Computed values

1. substitutional zirconium (Zr_Al) near the interface in an amorphous ZrO2-on-Al2O3 stack, both layers amorphous, a-Al2O3 side, 2.0 Å from interface 1, site with 5 O nearest neighbors: TASK (remark: one site in one model; shallow levels aren't counted) lowest-formation-energy charge state across the whole amorphous ZrO2 band gap 1 e